DFT results

1. F6InScSn in #143, 2D form, number of layers: 1: HSE12s (remark: doubtful) electron affinity 3.36 eV
2. CuGe2LaRh in #119, (100) surface plane, thickness t = 8.4 Å: N12 (remark: doubtful: it includes the strain energy of another functional's geometry) surface energy 1.30 J/m²
3. Cr8V in #139, (100) surface plane, thickness t = 8.5 Å: r2SCAN+rVV10 (remark: doubtful: a missing or small moment may come from starting with too little spin, or none) work function 4.41 eV
4. MgTi5Ni6 in C2/m, Ag substituting for Ti (site 2 of 3), 1 in 10: r²SCAN density of states within about 0.4 eV of the Fermi level 0.825 states/eV per atom